Crystal, System, Theory, Remark, Reacting H–C bond distance at the saddle point [Å], Reacting Ru–O bond distance at the saddle point [Å], Reacting O–H bond distance at the saddle point [Å], "Reacting ruthenium–carbon distance at the transition state, shortest of 5 [Å]", "Reacting Ru-C distance at the transition state, longest of 5 [Å]"
amorphous SiO₂ surface with an OH density of 4.1 nm⁻², "reaction O-H* + Ru(EtCp)2 → O-Ru(EtCp)* + EtCpH (Ru(EtCp)2 = bis(ethylcyclopentadienyl)ruthenium) at a full inhibitor layer of (diethylamino)trimethylsilane (bound by SiMe3(NEt2) + H* → SiC3H9* + C4H11N; 2.8 per nm²), less one molecule per cell,, 1.45 nm² cell", r2SCAN+rVV10, one patch of a glass that a learned potential made; the slab has a lower form, 1.36, 2.21, 1.25, 2.15, 2.93